First-principles data

| formula | symmetry | functional | percentage of solar radiation absorbed by an opaque slab [%] | light transmittance τv of a 10 nm layer [%] | bandwidth of hyperbolic dispersion [eV] | mean ε2 over 800–2500 nm (interband only, no Drude term) |
|---|---|---|---|---|---|---|
| YPTe | Pnma, #62 | r²SCAN | 60 | 29 | 0.00 | 6.2 |